DFT results

Calculations on the ZrTi₃N₄ (100) surface in Pm3̄m with BEEF-vdW, on RPBE's structures yield a ΔE_ads of O* (DFT, BEEF-vdW) of -0.95 eV. With BEEF-vdW, on RPBE's structures, we obtain for the YAl₂ (105) surface in I4₁/amd (slab: large) a ΔE_ads of O* (DFT, BEEF-vdW) of -2.66 eV. With BEEF-vdW, on RPBE's structures, we obtain for the Fe₂GaSi (102) surface in P4/mmm a ΔE_ads of O* (DFT, BEEF-vdW) of -0.75 eV, a ΔE_ads of C* (DFT, BEEF-vdW) of 2.25 eV and a BEEF-vdW adsorption energy difference (C minus O) of 3.01 eV. Calculations on the LaMn₂Si₂ (103) surface in I4/mmm (slab: large) with BEEF-vdW, on RPBE's structures yield a ΔE_ads of O* (DFT, BEEF-vdW) of -1.89 eV. Calculations on the ZrVN (001) surface in P4/nmm (slab: large) with BEEF-vdW, on RPBE's structures yield a ΔE_ads of O* (DFT, BEEF-vdW) of -0.09 eV. Calculations on the Hf₅IrSb₂ (100) surface in I4/mcm with BEEF-vdW, on RPBE's structures yield a ΔE_ads of O* (DFT, BEEF-vdW) of -3.44 eV. Calculations on the XA-type Fe₂CoSi (110) surface with BEEF-vdW, on RPBE's structures yield a ΔE_ads of O* (DFT, BEEF-vdW) of -0.57 eV, a ΔE_ads of C* (DFT, BEEF-vdW) of 1.46 eV and a BEEF-vdW adsorption energy difference (C minus O) of 2.02 eV. With BEEF-vdW, on RPBE's structures, we obtain for the Co₁₀GaB₃ (111) surface in Fm3̄m a ΔE_ads of O* (DFT, BEEF-vdW) of -0.52 eV. With BEEF-vdW, on RPBE's structures, we obtain for the MnFeAs (112̄1) surface in P6̄2m a ΔE_ads of O* (DFT, BEEF-vdW) of -0.76 eV. Calculations on the Pt₃Ge (101) surface in I4/mcm with BEEF-vdW, on RPBE's structures yield a ΔE_ads of O* (DFT, BEEF-vdW) of 1.26 eV, an E_ads of CO (BEEF-vdW) of -1.53 eV and a ΔΔE_ads(O − CO) from DFT with BEEF-vdW of 2.79 eV. Calculations on the La₂NCl (0001) surface in R3̄m with BEEF-vdW, on RPBE's structures yield a ΔE_ads of O* (DFT, BEEF-vdW) of -3.05 eV. Calculations on the Fe₆Si₂B (112̄1) surface in P6̄2m with BEEF-vdW, on RPBE's structures yield a ΔE_ads of O* (DFT, BEEF-vdW) of -1.02 eV. Calculations on the MnCo (110) surface in Pm3̄m with BEEF-vdW, on RPBE's structures yield a ΔE_ads of O* (DFT, BEEF-vdW) of -1.05 eV. Calculations on the Mg₂Pt₅Ge (201) surface in Pbam with BEEF-vdW, on RPBE's structures yield a ΔE_ads of O* (DFT, BEEF-vdW) of 0.62 eV, an E_ads of CO (BEEF-vdW) of -1.48 eV and a ΔΔE_ads(O − CO) from DFT with BEEF-vdW of 2.10 eV. With BEEF-vdW, on RPBE's structures, we obtain for the LiIrSn₄ (001) surface in I4/mcm (slab: large) a ΔE_ads of O* (DFT, BEEF-vdW) of 0.234 eV.